Calculated properties

crystal, symmetry, system, theory, remark, result
MgO, Fm-3m, "Ti on Mg's site next to a vacancy of Mg, in the lowest form on its migration path", r²SCAN, not checked against measurements, "minimum principal component of the elastic dipole tensor for q = 0 (positive = expansive) -0.5 eV; middle principal value of the elastic dipole tensor P_ij at q = 0 (positive = expands the crystal) 0.9 eV; P_1 in the 0 charge state (elastic dipole principal values ordered P_1 ≥ P_2 ≥ P_3, positive for dilatation of the crystal) 2.2 eV"
C, Fd-3m, "N on C's site next to interstitial C, in its lowest form at each charge", DD-r2SCAN, -, "minimum principal component of the elastic dipole tensor for q = 0 (positive = expansive) 11.8 eV; middle principal value of the elastic dipole tensor P_ij at q = 0 (positive = expands the crystal) 13.8 eV; P_1 in the 0 charge state (elastic dipole principal values ordered P_1 ≥ P_2 ≥ P_3, positive for dilatation of the crystal) 61.1 eV"
zinc-blende AlAs, F-43m, "interstitial O, in the lowest form on its migration path", r²SCAN, a rival form or path lies close; not checked against measurements, "minimum principal component of the elastic dipole tensor for q = 0 (positive = expansive) 2.2 eV; middle principal value of the elastic dipole tensor P_ij at q = 0 (positive = expands the crystal) 2.7 eV; P_1 in the 0 charge state (elastic dipole principal values ordered P_1 ≥ P_2 ≥ P_3, positive for dilatation of the crystal) 13.2 eV"
wurtzite GaN, P63mc, "Ru on Ga's site, in its lowest form at each charge", HSE, not checked against measurements, "minimum principal component of the elastic dipole tensor for q = 0 (positive = expansive) 0.7 eV; middle principal value of the elastic dipole tensor P_ij at q = 0 (positive = expands the crystal) 2.9 eV; P_1 in the 0 charge state (elastic dipole principal values ordered P_1 ≥ P_2 ≥ P_3, positive for dilatation of the crystal) 9.1 eV"
β-silicon nitride, -, "Mn-for-Si substitution (MnSi), most stable geometry for each charge state", HSE, the supercell may bias an open shell's anisotropy; not checked against measurements, "lowest of the three principal elastic dipole components, charge -2, Fermi level pinned to the VBM (positive = lattice dilation) 13.9 eV; intermediate principal value of the elastic dipole tensor (positive = expansive) for charge state -2, Fermi level at the VBM 20.8 eV; P_1 in the -2 charge state for E_F = E_v (elastic dipole principal values ordered P_1 ≥ P_2 ≥ P_3, positive for dilatation of the crystal) 22.3 eV"
4H-silicon carbide, -, "B-for-C substitution neighboring a F interstitial defect (B_C–F_i), most stable geometry for each charge state", HSE, not checked against measurements, "minimum principal component of the elastic dipole tensor for q = 0 (positive = expansive) 12.8 eV; middle principal value of the elastic dipole tensor P_ij at q = 0 (positive = expands the crystal) 14.1 eV; P_1 in the 0 charge state (elastic dipole principal values ordered P_1 ≥ P_2 ≥ P_3, positive for dilatation of the crystal) 34.9 eV"
alpha-quartz silica, P3_221, "Al-for-Si substitution neighboring an O monovacancy (AlSi–VO), most stable geometry for each charge state", r²SCAN, not checked against measurements, "lowest of the three principal elastic dipole components, charge +1, Fermi level pinned to the VBM (positive = lattice dilation) -4.3 eV; intermediate principal value of the elastic dipole tensor (positive = expansive) for charge state +1, Fermi level at the VBM 1.7 eV; P_1 in the +1 charge state for E_F = E_v (elastic dipole principal values ordered P_1 ≥ P_2 ≥ P_3, positive for dilatation of the crystal) 6.3 eV"
C11b molybdenum disilicide, -, Sn-for-Mo substitution (SnMo), GGA-PBEsol, not checked against measurements, lowest principal elastic dipole moment (positive sign: defect expands the lattice) 9.6 eV; intermediate principal elastic dipole component (sign convention: positive = expansive) 19.9 eV; largest principal value of the elastic dipole tensor (positive for lattice expansion) 19.9 eV
diamond cubic silicon, Fd-3m, "Zn–vacancy pair (ZnSi–VSi), most stable geometry for each charge state", HSE, -, "lowest of the three principal elastic dipole components, charge -1, Fermi level pinned to the VBM (positive = lattice dilation) -23.8 eV; intermediate principal value of the elastic dipole tensor (positive = expansive) for charge state -1, Fermi level at the VBM -13.5 eV; P_1 in the -1 charge state for E_F = E_v (elastic dipole principal values ordered P_1 ≥ P_2 ≥ P_3, positive for dilatation of the crystal) -6.2 eV"
α-aluminum oxide, -, "F-for-O substitution neighboring a Mg-for-Al substitution (FO–MgAl), most stable geometry for each charge state", r²SCAN, not checked against measurements, "minimum principal component of the elastic dipole tensor for q = 0 (positive = expansive) 5.5 eV; middle principal value of the elastic dipole tensor P_ij at q = 0 (positive = expands the crystal) 7.0 eV; P_1 in the 0 charge state (elastic dipole principal values ordered P_1 ≥ P_2 ≥ P_3, positive for dilatation of the crystal) 10.0 eV"
tetragonal germania, -, "N-for-O substitution (NO), most stable geometry for each charge state", DD-r2SCAN, not checked against measurements, "lowest of the three principal elastic dipole components, charge -1, Fermi level pinned to the VBM (positive = lattice dilation) 2.8 eV; intermediate principal value of the elastic dipole tensor (positive = expansive) for charge state -1, Fermi level at the VBM 5.2 eV; P_1 in the -1 charge state for E_F = E_v (elastic dipole principal values ordered P_1 ≥ P_2 ≥ P_3, positive for dilatation of the crystal) 6.8 eV"
C54 titanium disilicide, Fddd, "Cr-for-Ti substitution neighboring a Ti monovacancy (CrTi–VTi), lowest-energy state along the hop path", GGA-PBEsol, a rival form or path lies close; not checked against measurements, lowest principal elastic dipole moment (positive sign: defect expands the lattice) -13.1 eV; intermediate principal elastic dipole component (sign convention: positive = expansive) -10.8 eV; largest principal value of the elastic dipole tensor (positive for lattice expansion) -7.5 eV
β-gallium(III) oxide, C2/m, "As-for-O substitution (AsO), most stable geometry for each charge state", DD-r2SCAN, not checked against measurements, "lowest of the three principal elastic dipole components, charge +1, Fermi level pinned to the VBM (positive = lattice dilation) 11.2 eV; intermediate principal value of the elastic dipole tensor (positive = expansive) for charge state +1, Fermi level at the VBM 24.3 eV; P_1 in the +1 charge state for E_F = E_v (elastic dipole principal values ordered P_1 ≥ P_2 ≥ P_3, positive for dilatation of the crystal) 26.6 eV"
monoclinic ZrO2, P21/c, "interstitial H, in the lowest form on its migration path", HSE, a rival form or path lies close; not checked against measurements, "lowest of the three principal elastic dipole components, charge +1, Fermi level pinned to the VBM (positive = lattice dilation) -1.4 eV; intermediate principal value of the elastic dipole tensor (positive = expansive) for charge state +1, Fermi level at the VBM 1.7 eV; P_1 in the +1 charge state for E_F = E_v (elastic dipole principal values ordered P_1 ≥ P_2 ≥ P_3, positive for dilatation of the crystal) 5.4 eV"
InGaZnO4, P2/m, "interstitial Ca, with its cations ordered, in the lowest form on its migration path", r²SCAN, a rival form or path lies close; not checked against measurements, "lowest of the three principal elastic dipole components, charge +2, Fermi level pinned to the VBM (positive = lattice dilation) 16.3 eV; intermediate principal value of the elastic dipole tensor (positive = expansive) for charge state +2, Fermi level at the VBM 27.0 eV; P_1 in the +2 charge state for E_F = E_v (elastic dipole principal values ordered P_1 ≥ P_2 ≥ P_3, positive for dilatation of the crystal) 43.0 eV"
monoclinic HfO2, P21/c, "Co on Hf's site, in its lowest form at each charge", HSE, the supercell may bias an open shell's anisotropy; not checked against measurements, "lowest of the three principal elastic dipole components, charge -2, Fermi level pinned to the VBM (positive = lattice dilation) -1.4 eV; intermediate principal value of the elastic dipole tensor (positive = expansive) for charge state -2, Fermi level at the VBM -0.9 eV; P_1 in the -2 charge state for E_F = E_v (elastic dipole principal values ordered P_1 ≥ P_2 ≥ P_3, positive for dilatation of the crystal) 8.0 eV"